Simulation summary

Crystal	Symmetry	Case	experiment	Functional	Remark	Result
Ca5B3O9F	Cm, monoclinic	point defect N_{O}, at (0.43, 0.23, 0.24) on the 4b Wyckoff position	-	DD-RSH-CAM	-	transition level above valence band (+2/+1) 0.72 eV; transition level below conduction band (+2/+1) 7.64 eV; transition level above valence band (+1/0) 2.34 eV; transition level below conduction band (+1/0) 6.02 eV; transition level above valence band (0/-1) 4.63 eV; transition level below conduction band (0/-1) 3.73 eV
In2O3	Pbcn	(001) surface, ending in half a plane of O over O and In, from the bulk band edges	In2O3 (Ia-3): electron affinity = 4.5 eV	r²SCAN	-	electron affinity 5.5 eV
Zn2HgSe3	Cc, monoclinic	point defect Zn_{Hg}, in the growth environment that most promotes this defect	-	r²SCAN+rVV10 with HSE06 band edges	-	formation energy with Fermi level in mid gap 0.00 eV
sinoite (Si2ON2)	-	point defect Sc_{Si}	-	HSE	further charges may be stable	emission width at 300 K (electron capture at charge 0) 0.78 eV
alpha-SrCN2	Pnma	(100) surface, ending in N over Sr, from the bulk band edges	-	HSE	-	ionization energy 5.3 eV
β-K2SO4-type CoRb2Cl4(001)	-	outermost layer Rb, subsurface 2 Cl, pattern: 2 of 2 that end so, from the bulk band edges	-	r²SCAN+U+rVV10	-	electron affinity 2.6 eV
SnIn2MgAs4	I-42m, tetragonal	point defect Zr_{In}, in the growth environment that most promotes this defect	-	r²SCAN+rVV10 with HSE06 band edges	-	formation energy with Fermi level at valence band top (charge +1) 1.01 eV; formation energy with Fermi level at valence band top (charge 0) 1.92 eV
Sr3Ta6Si4O26	P-62m	Si on Ta's site, in the growth that favours it most	-	r²SCAN with HSE06 band edges	further charges may be stable	formation energy with Fermi level in mid gap 1.26 eV
wurtzite AlN	-	nearest-neighbor Be_{Al}–S_{N} pair	-	PBE0	-	binding energy (positive if they attract) (Be_Al(0) + S_N(+1) → Be_Al–S_N(+1)) 0.77 eV; binding energy (positive if they attract) (Be_Al(-1) + S_N(+1) → Be_Al–S_N(0)) 1.48 eV
Sr3BaF8	Pm-3m, cubic	point defect K_{Ba}	-	r²SCAN with HSE06 band edges	further charges may be stable	unpaired electrons (charge 0) 1; unpaired electrons (charge -1) 0.00
MgSrB2O5	P21/c, monoclinic	point defect Li_{Mg}, in the growth environment that most promotes this defect	-	r²SCAN with HSE06 band edges	further charges may be stable	formation energy with Fermi level at valence band top (charge 0) 1.47 eV; formation energy with Fermi level at valence band top (charge -1) 3.37 eV
ZrHfO4	Pc, monoclinic	nearest-neighbor F_{O}–Ga_{Hf} pair, chemically ordered alloy	-	PBE0	-	transition level above valence band (+1/0) 1.03 eV
monoclinic HfO2	-	nearest-neighbor N_{O}–V_{O} pair	-	HSE	the host may rearrange around N_O–v_O(+7); N_O–v_O(+7) may not be converged; N_O–v_O(+6) may not be converged	transition level above valence band (+7/+6) 0.25 eV; transition level below conduction band (+7/+6) 5.44 eV
Zn2Sr2Sb2O(10-11)	P63/mmc, hexagonal	outermost layer a half-occupied layer of SrZn2, subsurface O, from the bulk band edges	-	r²SCAN	-	electron affinity 2.2 eV
ZnIn2Te3Se	P1	interstitial H	-	HSE	-	transition level above valence band (+1/-1) 1.30 eV; transition level below conduction band (+1/-1) 0.34 eV
Al2AsP(100)	P-4m2, tetragonal	outermost layer AlAs, subsurface AlP, from the bulk band edges	-	HSE	-	ionization energy 6.0 eV
Ga2Cu2Se3S(110)	C2, monoclinic	outermost layer Cu, subsurface Se, from the bulk band edges	-	HSE	-	electron affinity 4.0 eV
Cu2ZnSi0.25Sn0.75S4	Pmn21, orthorhombic	random alloy	-	HSE	-	theoretical band gap with spin-orbit coupling 1.47 eV; theoretical gap bowing 0.62 eV
TaNb3Ru4	P4/mmm	(100) surface, ending in 4 Ru over TaNb3	-	r²SCAN	-	work function 4.0 eV
Ba2HfO4	I4/mmm	Mn on Hf's site, in the growth that favours it most	-	r²SCAN with HSE06 band edges	further charges may be stable	formation energy with Fermi level at valence band top (charge -1) 3.25 eV; formation energy with Fermi level at valence band top (charge -2) 6.82 eV
Ba6TeSe2S3(71-2)	C2/m, monoclinic	outermost layer Ba2SeS (out of Ba6TeSe2S3), subsurface Ba6TeSe2S3, from the bulk band edges	-	HSE	-	electron affinity 2.1 eV
orthorhombic V2O5	Pmmn, orthorhombic	point defect Li_{i}	-	HSE	further charges may be stable	transition level above valence band (+1/0) 2.69 eV; transition level below conduction band (+1/0) 0.58 eV
AuLa5Se4(001)	Immm, orthorhombic	outermost layer a half-occupied layer of LaSe, subsurface LaSe, LaSe and LaSe and, on the other side, outermost layer a half-occupied layer of LaSe, subsurface LaAu	-	r²SCAN+rVV10	-	mean surface energy 1.12 J/m²; mean tensile surface stress averaged over directions 0.9 N/m
GaMg2CuS4(110)	I-42m, tetragonal	outermost layer Mg2S2, subsurface CuGaS2, from the bulk band edges	-	r²SCAN	-	electron affinity 3.3 eV
Ga2CaSe4	Fddd, orthorhombic	point defect Ga_{Ca}, 8a site at (0.12, 0.12, 0.12)	-	r²SCAN with HSE06 band edges	-	emission width at 300 K (electron capture at charge 0) 0.43 eV
α-Al2O3	-	nearest-neighbor C_{Al}–Zr_{Al} pair	-	HSE	-	metastable transition level above valence band (+2/+1) 4.34 eV; metastable transition level below conduction band (+2/+1) 3.77 eV
LaBa2SbO6(01-12)	R-3, rhombohedral	outermost layer O, subsurface 2 Ba, from the bulk band edges	-	r²SCAN	-	ionization energy 4.3 eV
Ga2BaGe2O8	P21/c, monoclinic	point defect Mg_{Ga}, lattice site 4e (0.43, 0.08, 0.73), growth environment where the defect forms most readily	-	r²SCAN with HSE06 band edges	further charges may be stable	formation energy with Fermi level at valence band top (charge 0) 1.80 eV; formation energy with Fermi level at valence band top (charge -1) 3.86 eV
BiSb7Te12	C2/m	F on Te's site, site 8j at 0.03 0.38 0.35	-	r²SCAN+rVV10 with HSE06 band edges	-	transition level above valence band (+1/-1) 0.37 eV; transition level below conduction band (+1/-1) 0.11 eV
orthorhombic Mo3Sc2O12	-	-	-	r²SCAN with HSE06 band edges	only lower bounds	n type limit below conduction band 0.10 eV
wurtzite GaN	-	nearest-neighbor C_{Ga}–S_{N} pair	-	HSE	shallow levels aren't counted	highest stable charge 2 e
Cd3As2O8	P21/c, monoclinic	point defect V_{O}, lattice site 4e (0.12, 0.56, 0.11), growth environment where the defect forms most readily	-	r²SCAN with HSE06 band edges	further charges may be stable	formation energy with Fermi level at valence band top (charge +2) -3.83 eV; formation energy with Fermi level at valence band top (charge +1) -1.42 eV; formation energy with Fermi level at valence band top (charge 0) 0.25 eV